DFT results

| crystal | system | method | remark | energy (enthalpy) relative to AcBbA BcCaB stacking [meV per unit cell] | van der Waals gap (distance between facing atomic planes) [Å] |
|---|---|---|---|---|---|
| a bilayer of α-In2Se3-type In2S3 (fourfold side down) on α-In2Se3-type In2S3 (fourfold side up) midway between AcBbA BcCaB and AcBbA CaAbC stacking | under a vertical pressure of 2 GPa, sites lettered from the bottom, anions in capitals | r²SCAN+rVV10 | not checked against measurements; a layer's own planes slip at some shifts, so it may keep its form only by symmetry | 41.44 | 2.878 |